Cd1 S2 Zn1 (space group P3m1, trigonal)
functional: PBEsol
wavenumber of the lowest-lying optical phonon at the Brillouin zone centre (negative if imaginary): 56.55 cm⁻¹
average ε∞: 6.180
static refractive index n(0) averaged over directions: 2.486

galena (PbS), ε = +2.4% along [001], all other strain components zero
functional: revPBE
remark: doubtful: the differences between the cells may be largely numerical noise or rounding
wavenumber of the lowest-lying optical phonon at the Brillouin zone centre (negative if imaginary): -36.40 cm⁻¹

B2 TiRu (space group Pm-3m, cubic), under biaxial strain of -1.6% in the (110) plane
functional: SevenNet-l3i5 (machine-learned potential)
wavenumber of the lowest-lying optical phonon at the Brillouin zone centre (negative if imaginary): 140.4 cm⁻¹

As2 Fe2 Li1 Zn1 (space group P4mm, tetragonal), [001] axis strained uniaxially by +2%
functional: PBE
wavenumber of the lowest-lying optical phonon at the Brillouin zone centre (negative if imaginary): 113.2 cm⁻¹